According to GAM, the (110) face of tetragonal ZrV$_4$Ru$_5$ [No. 123] (6.3 Å slab) has a vacuum work function of 4.31 eV. At the rev-vdW-DF2 level, the (100) surface of Au2Zn2In [P4/mbm] (7.8 Å film) shows a density of states N(E) averaged over approximately E$_F$ ± 0.2 eV of 0.352 states/eV per atom. At the GGA-PBEsol level, rhombohedral Rh$_3$Cu [No. 166] shows a lowest q = 0 optical phonon frequency ν$_{opt}$ (minus sign if imaginary) of 90.09 cm^-1. According to BEEF-vdW, the (11$\bar{2}$0) face of trigonal SrCaAu$_2$Zn$_2$ [No. 164] (4.5 Å slab) (remark: doubtful: it includes the strain energy of another functional's geometry) has a surface formation energy of 0.74 J/m2. According to GGA-PBEsol, a neutral Zr interstitial in trigonal ZrVAt$_6$ [No. 162] (24 atoms/cell) (remark: doubtful: the moment doesn't fit the electron count, so bands are partly filled on this k-mesh) has a net spin magnetization integrated over the cell of 10 μ_B and a maximum local spin moment of 2.308 μ_B. According to GGA-PBEsol, fluorite CaF$_2$ has a calculated largest E$_g$ near the Fermi energy of 7.248 eV and a calculated electronic gap between occupied and empty levels of 7.248 eV. Experiment gives it a band gap of 11.6 eV (band edge from absorption shoulder above the 11.2 eV exciton peak, VUV optical spectroscopy). According to HSE, a neutral Co vacancy in tetragonal CsCoC$_4$O$_4$ [No. 82] (40-atom supercell, referenced to the pure elements) has a defect formation energy of 4.82 eV. According to HSE, Al substituting for Cd in ilmenite CdSnO3 [R-3] (1 in 8) has a calculated largest E$_g$ near the Fermi energy of 2.522 eV and a calculated electronic gap between occupied and empty levels of 0.000 eV. In experiments on undoped CdSnO3 (ilmenite, R-3), the band gap is 3.07 eV. At the HSE03 level, the (100) face of tetragonal BaMnP [No. 129] (3.8 Å slab) shows a calculated bandgap energy of 0.00 eV. According to vdW-DF2, elpasolite K$_2$NaCuF$_6$ (remark: not the ground state) has a net magnetization of 0.20 μ_B/atom. At the GGA-PBEsol level, rhombohedral Mn$_4$CrSe$_8$ [No. 166] shows a density of states N(E) averaged over approximately E$_F$ ± 0.4 eV of 0.564 states/eV per atom, a spin polarisation of the electronic states near the Fermi level of -17.71 % and a maximum local spin moment of 3.889 μ_B. According to WC, the (100) face of tetragonal BaRhGe$_3$ [No. 107] (11.3 Å slab) has a vacuum work function of 3.59 eV. At the GGA-PBEsol level, triclinic Li$_4$SnSiS$_6$ [No. 1] shows a mixing enthalpy with respect to Cc Li$_2$SiS$_3$ and Cc Li$_2$SnS$_3$ of 2.039 meV/atom. At the HSE level, the (001) face of monoclinic ZrNbNiSi$_2$ [No. 12] (8.2 Å slab) (remark: doubtful: it includes the strain energy of another functional's geometry) shows a surface formation energy of 2.13 J/m2. According to r²SCAN, tetragonal ScTiPd$_6$ [No. 123] has a density of states N(E) averaged over approximately E$_F$ ± 0.4 eV of 0.503 states/eV per atom. At the HSE level, the (100) face of orthorhombic In$_2$AlN$_2$As [No. 44] (7.3 Å slab) shows an ionisation energy of 5.76 eV. At the r²SCAN level, the (110) face of cubic MgLaYAl [No. 216] (7.9 Å slab) shows an average nearest-neighbor distance of 3.202 Å, a vertical distance between the film's topmost and bottommost nuclei of 5.776 Å and a separation of the closest pair of atoms of 3.174 Å. According to WC, monoclinic HgMg$_2$S$_2$Se [No. 8] has an electron band mass of 0.12 m_e. According to PET-OMat-S (machine-learned potential), Sc-site Lu in a sheet of ScI$_3$ (1 of 8 replaced) has a ΔE$_{sub}$ of -0.47 eV. According to r2SCAN-L, cubic Hf$_4$Zr$_4$Mo$_3$WIr$_4$ [No. 215] has an enthalpy of formation of -0.54 eV per atom. At the EAM (force field) level, the (100) face of orthorhombic PtAu [No. 65] (6.9 Å slab) shows a surface formation energy of 1.64 J/m2. At the HSE level, the (110) face of orthorhombic Cr$_4$N [No. 43] (9.4 Å slab) shows a density of states N(E) averaged over approximately E$_F$ ± 0.2 eV of 0.431 states/eV per atom. According to rSCAN, the (11$\bar{2}$0) face of rhombohedral Pb$_5$STe$_4$ [No. 166] (9.0 Å slab) (remark: doubtful: it includes the strain energy of another functional's geometry) has a surface formation energy of 0.27 J/m2. According to GGA-PBEsol, a (11-20) film of In2CoNiSb2 (about 9 Å thick ({110} on the underlying cubic axes)) has a calculated bandgap energy of 0.00 eV.